DFT results

HSE gives calcium at the zirconium position next to chlorine at the oxygen position in monoclinic zirconium dioxide (ground-state structure at each charge state q) (remark: not checked against measurements) an E(−/2−) - E_VBM of 5.09 eV, a d(E_T − E_V)/dp, -1/-2 level of 13 meV/GPa and a shift per unit pressure of the (-1/-2) trap depth measured from the conduction band edge, E_C − E_T of -17 meV/GPa. r²SCAN gives iron at the hafnium position in monoclinic hafnia [P2₁/c] (charge state -2, 4 unpaired electrons) an off-center displacement of Fe of 0.07 Å. r²SCAN ΔSCF on r²SCAN+rVV10 geometries gives a Cl atom (in ClF; bonded to F, and to O of the surface) of reacted ClF3 (split into ClF2 (on In and O) and F (on In)) on bare bixbyite In2O3(111) (coverage 0.56 per nm²) (remark: its lab check passed, but had no case like this; other products may be lower; less sure, as electrons probably drifted into a level that the hole pulls down) a Cl 2p3/2 binding energy (referenced to the vacuum level of the adsorbate-free surface, calibrated to one measured line) of 208.97 eV. r²SCAN molecular dynamics predicts that one impact of a neutral 25 eV Ar atom on (101)-oriented α-cristobalite SiO₂ with surface fluorine at an areal density of 4.9 × 10¹⁴ cm⁻² (at normal incidence onto a 0 K slab, aimed 0.1 Å from the highest Si, flight line 0.72 Å from F (1.3 Å above the top) and 0.10 Å from Si (0.1 Å below the top), depth below the top host atom, heights above it negative) (remark: one trajectory, not a mean) has a projectile depth after 68.2 fs of -1.31 Å, a projectile depth after 111.5 fs of -1.79 Å, a projectile depth after 155.4 fs of -2.36 Å, a projectile depth after 176.4 fs of -2.68 Å and a projectile depth after 219.1 fs of -3.36 Å. r²SCAN gives Auᵢ diffusion in anatase titanium dioxide [I4₁/amd] (path: the lowest for long-range travel, charge +1) (remark: not checked against measurements) a migration energy E_m at ΔV/V_0 = -1.5% (hydrostatic) of 1.101 eV, a migration energy E_m at ΔV/V_0 = +1.5% (hydrostatic) of 0.997 eV, a hopping barrier for (001) biaxial strain of -2% of 1.080 eV, a hopping barrier for (001) biaxial strain of +2% of 0.834 eV, a minimum hopping barrier among orientations at ε = -1% under uniaxial stress σ ∥ [100] of 0.955 eV and a minimum hopping barrier among orientations at ε = +1% under uniaxial stress σ ∥ [100] of 0.904 eV. LAK on r²SCAN geometries gives an O atom (bonded to 3 Ga at 1.83 to 1.96 Å) in amorphous mixed oxide of indium, gallium and zinc in the atomic proportions 1:4:1 (defect-free, melt-quenched sample 8) (remark: such values missed their lab check; a learned potential made the glass) a NQCC C_Q for ¹⁷O of 4.47 MHz. r²SCAN predicts that a Ga atom (bonded to 5 O; 2.55 Å from the defect) at an O vacancy holding one H (charge +1; as H on metal; the missing O was bonded to 1 In, 1 Ga and 2 Zn; nearest metals In at 2.0 Å, Zn at 2.1 Å, Zn at 2.3 Å, Ga at 2.5 Å and In at 3.6 Å) in amorphous In-Ga-Zn oxide (In:Ga:Zn = 3:2:1) (remark: such values missed their lab check; a learned potential made the glass; includes a lasting rearrangement of the glass) has a C_Q (e²qQ/h) of ⁷¹Ga of -14.6 MHz and a quadrupolar asymmetry parameter η_Q of 0.36. r²SCAN molecular dynamics gives one impact of a neutral 25 eV Ar atom on freely suspended single-layer graphene (incident along the normal, aimed at a point 0.1 Å from the highest C atom, on a line that passes 0.10 Å from C at the top and 1.36 Å from C at the top, slab at 0 K, depths below the host's highest atom, negative above it) (remark: one trajectory, not a mean) a distance from the projectile to the nearest atom at 1.2 fs of 3.42 Å, a distance from the projectile to the nearest atom at 7.1 fs of 2.77 Å, a distance from the projectile to the nearest atom at 13.1 fs of 2.15 Å, a distance from the projectile to the nearest atom at 19.8 fs of 1.65 Å, a distance from the projectile to the nearest atom at 23.1 fs of 1.54 Å and a distance from the projectile to the nearest atom at 33.3 fs of 1.76 Å. r²SCAN+rVV10 gives a freestanding (111)-oriented Hf₀.₅Zr₀.₅O₂ thin film 6 cation layers thick, cut from the ferroelectric orthorhombic Pca2_1 phase (c as polar axis, alternating Hf and Zr planes, 1×2 cell, positive face terminated by 2 OH⁻ and negative face by 2 H⁺, 2 Y for Hf with 1 O vacancy per cell of 91 Å², dopants in the outermost cation layer on the negative side) (remark: not checked against measurements; includes a lasting rearrangement of the host) a dissolution energy of bixbyite Y₂O₃ with displaced host cations forming monoclinic HfO₂ of -0.756 eV per Y. r²SCAN+rVV10 predicts that the (110) surface of rock salt (Fm-3m) AlN (Δμ_H2O = -1.5 eV (vs. the gas-phase H2O molecule, 0 K), most stable termination identified) (remark: this method missed its lab check) has a surface energy γ of -0.11 J/m^2. GGA-PBEsol predicts that Os [P63/mmc] (in tension along [10-10], other stresses relaxed) (remark: the same calculation in r2SCAN missed its lab check; in r2SCAN an instability sets in before the peak) has an ideal tensile strength (ITS, first local maximum in true stress) of 54.0 GPa. HSE predicts that a regular O site near the Si₄O₅N₂/Si(001) interface (0.6 Å into the Si from interface 2, total charge +1, reaction: H in a bond of the channel → H on the interface's O) (remark: one path at one site in one model; an end point may not be fully relaxed; more than one step, with one saddle converged; the path dips below its end; not checked against measurements) has an activation energy of the reverse reaction of 1.55 eV. HSE gives a near-interface V_O–F complex for Hf₀.₅Zr₀.₅O₂/SiO₂ on Si(001) (0.1 Angstrom into the amorphous Hf₀.₅Zr₀.₅O₂ layer from interface 2, the first SiO₂–Hf₀.₅Zr₀.₅O₂ interface) (remark: one site in one model; the defect moves or rebonds away from this site; includes a wider rearrangement of the stack; a lower state of another sort isn't counted; a lower structure may be missing; not checked against measurements) a reaction energy ΔE for passivation with a reservoir of F₂ molecules (Fermi level in the middle of the silicon band gap, negative when exothermic) of -4.57 eV and a defect passivation energy with HF as the reactant and 1/2 H₂ as the byproduct (Fermi energy at the center of the silicon bandgap, negative if exothermic) of -1.67 eV. HSE06 ΔSCF on r²SCAN+rVV10 geometries predicts that a Cl atom (in BCl2; bonded to B; one of 2 alike) of reacted BCl3 (split into BCl2HO (with OH from the slab, with no bond to the surface) and Cl (on Ge)) on Ge(100)-(2×1) with every dimer capped by one OH and one H, the OH groups aligned on one side of the row (θ = 0.78 nm⁻²) (remark: its lab check passed, but had no case like this; other products may be lower) has a Cl 2p3/2 binding energy (referenced to the vacuum level of the adsorbate-free surface, calibrated to one measured line) of 204.59 eV. LAK on r²SCAN geometries predicts that a Ga atom (neighbours O at 1.81, 1.82, 1.89 and 2.05 Å; nearest metal Zn at 2.81 Å; 2.94 Å from the defect) at an O vacancy (charge +2; the missing O was bonded to 2 Ga and 1 Zn; nearest metals Zn at 2.4 Å, Ga at 2.5 Å, Ga at 2.8 Å, Ga at 2.9 Å and Zn at 3.3 Å) in amorphous Ga-Zn-O with Ga:Zn = 2:1 (remark: such values missed their lab check; a learned potential made the glass) has a C_Q (e²qQ/h) of ⁷¹Ga of 34.1 MHz and a quadrupolar asymmetry parameter η_Q of 0.65. r²SCAN+rVV10 predicts that a shorted capacitor of tetragonal (P4mm) BaTiO3 (001) between Cr(001) electrodes (16 cation planes thick, ending in TiO2 below and BaO above, bcc Cr strained to fit the film, abrupt single-domain model, polarized away from the top interface, planes counted from the interface that the polarization points away from) (remark: not checked against measurements) has an out-of-plane polar cation–anion displacement δ_z in cation plane 1 of 0.61 Å, an out-of-plane polar cation–anion displacement δ_z in cation plane 2 of 0.27 Å, an out-of-plane polar cation–anion displacement δ_z in cation plane 3 of 0.21 Å, an out-of-plane polar cation–anion displacement δ_z in cation plane 4 of 0.20 Å, an out-of-plane polar cation–anion displacement δ_z in cation plane 5 of 0.16 Å and an out-of-plane polar cation–anion displacement δ_z in cation plane 6 of 0.17 Å. rev-vdW-DF2 gives the reaction MoHCp(CO)3* → MoH(CO)3* + (Cp)* on Mo(110) precovered with 9.1 NH per nm² (supercell area of 1.75 nm²) (remark: this method missed its lab check on clean surfaces' barriers; the layer has a lower arrangement that the search missed; the barrier may be far too high, as the path may not begin at the reactant's lowest pose; only an estimate, as no saddle converged; the clean surface's value is doubtful) a difference in gas-referenced transition-state energy between the covered and clean surfaces (covered − clean) of 1.95 eV. r²SCAN+rVV10 predicts that a shorted metal-ferroelectric-metal structure of Pca2_1 HfO₂(001) with W(110) as top and bottom electrodes (8 cation planes thick, bcc W strained to fit the film, abrupt single-domain model, polarization counted from cubic fluorite, with 1/2 O removed and 1/2 N added for each outermost cation at its top interface, polarized toward the top interface, at the interface that the polarization points toward) (remark: not checked against measurements; the film reconstructed here) has an areal number density of film N to electrode W contacts of 11.5 per nm², a closest N(film)···W(electrode) contact of 2.09 Å, an average length of interfacial contacts between N atoms of the film and W atoms of the electrode of 2.17 Å, an areal number density of film O to electrode W contacts of 6.4 per nm², a closest O(film)···W(electrode) contact of 2.17 Å and an average length of interfacial contacts between O atoms of the film and W atoms of the electrode of 2.20 Å. r²SCAN+rVV10 predicts that a Pca2_1 Hf₀.₅Zr₀.₅O₂(111) ferroelectric capacitor with Pt(111) electrodes under short-circuit boundary conditions (6 cation planes thick, ordered alloy, fcc Pt strained to fit the film, abrupt single-domain model, polarization counted from cubic fluorite, with Nb in place of all the outermost cations and 1/2 O added for each outermost cation at its top interface, polarized toward the top interface, planes counted from the interface that the polarization points away from) (remark: not checked against measurements; an electrode reconstructed; the film became distorted at an interface) has a DOS at the Fermi level in cation layer 1 of 0.029 per eV per cation, a DOS at the Fermi level in cation layer 2 of 0.0019 per eV per cation, a DOS at the Fermi level in cation layer 3 of 0.00012 per eV per cation, a DOS at the Fermi level in cation layer 4 of 0.00023 per eV per cation, a DOS at the Fermi level in cation layer 5 of 0.0052 per eV per cation and a DOS at the Fermi level in cation layer 6 of 0.12 per eV per cation. BEEF-vdW on rev-vdW-DF2 geometries predicts that an ordered monolayer of the phosphonic acid C8H19O3P (R-PO(OH)2 → RPO3* + H2, R = octyl) on bare (111)-oriented iridium surface (4.49 molecules/nm², 2 per cell) (remark: this kind of calculation missed its lab check; such changes were mostly too negative) has a work function change upon coating of -1.62 eV. r²SCAN + harmonic transition-state theory predicts that Hᵢ diffusion in TiTaN₂ [I4₁/amd] (tunneling neglected, fastest direction, which lies in the (001) plane, at 1 bar H₂, assuming a dilute solution and no compound formation) (remark: not checked against measurements; the real crystal is probably full of vacancies, unlike this ideal one) has a common logarithm of the permeability coefficient in atoms per metre per second at 100 °C of -18.1, a common logarithm of the permeability coefficient in atoms per metre per second at 400 °C of -1.7 and a common logarithm of the permeability coefficient in atoms per metre per second at 800 °C of 5.9. PBEsol + Landauer transport gives substitutional Ta on the Ni site of the Σ9(221)[11̄0] symmetric tilt grain boundary in CsCl-type NiAl (solute concentration per unit boundary area: 1.35 nm⁻²) (remark: the same calculation in r2SCAN missed its lab check on pure metals' clean boundaries; a lower structure may exist; may not be converged) an impurity-induced excess boundary resistance (resistance × area) of 0.070 fΩ m², a specific resistance of 1.13 fΩ m², a R̄ of 54.6 % and a Landauer conductance per unit cross-sectional area of 0.4836 ×10¹⁵ S/m². RPBE on r²SCAN geometries gives yttrium at the molybdenum position in molybdenum disilicide [I4/mmm] (element-rich limits at μ_i = μ_i(pure element) or where a vacancy formation energy reaches zero, other compounds neglected) (remark: not checked against measurements; may not be converged with the cell's size) a dissolution energy of Y from bulk Y (Mo-rich) of 3.37 eV and a dissolution energy of Y from bulk Y (Si-rich) of 1.99 eV. ωB97M-V/SMD//B3LYP-D4 predicts that the second transition state in the aqueous cleavage of the Si-N bond of Si(OH)3-N(CH3)SiH3 (a cluster model of SiCN) by OH⁻ (3 further explicit waters, etchant at 1 mol/L, associative path; at this point: H transfer) has a Si-N WBO (bond to leaving group) of 0.47, an intrinsic atomic orbital (IAO) charge on the Si center of 1.83 e and a charge of the departing N atom in the intrinsic atomic orbital basis of -0.91 e.